Calculations on monoclinic Fe1 Ir1 Rh3 [Cm, #8] with PBEsol (remark: not the ground state) yield a volume per atom of 13.2 A^3/atom.
With LDA, we obtain for orthorhombic Al3 As2 N1 [Cmc2_1, #36] a hole effective mass (harmonic mean over directions) of 0.491 m_e and a mixing enthalpy with respect to P63mc AlN and P63mc AlAs of 122.6 meV/atom.
With HSE06, we obtain for cubic Li7 O4 Rb1 [P-43m, #215] a volume per atom of 10.5 A^3/atom.
Calculations on rhombohedral H2 Hf1 Se1 [R3m, #160] ((0001) in-plane biaxial strain of -0.75%) with vdW-DF3-opt1 (remark: without LO-TO splitting) yield a highest optical phonon frequency at Γ of 1448 1/cm.
Calculations on tetragonal Nb5 Ru1 [P4/mmm, #123] (under uniaxial strain of +1.6% in the [100] direction, other dimensions fixed) with HSE06 (remark: without LO-TO splitting) yield a highest optical phonon frequency at Γ of 246 1/cm.
With SOGGA11, we obtain for tetragonal Co4 Cu4 Mn1 Ni1 Pt2 [I4/mmm, #139] a formation energy of 0.01 eV/atom.
With LAK, we obtain for tetragonal gallium niobate [I-4m2, #119] a formation energy of -2.52 eV/atom.
Calculations on trigonal Ga1 La1 Si2 [P-3m1, #164] with r²SCAN yield a formation energy of -0.51 eV/atom.